First-principles data

| formula | symmetry | case | functional | atomic volume [Å3/atom] |
|---|---|---|---|---|
| ordered Mo1.5W0.5N | Pmm2, No. 25 | -1% [001] uniaxial strain | r2SCAN | 11.9 |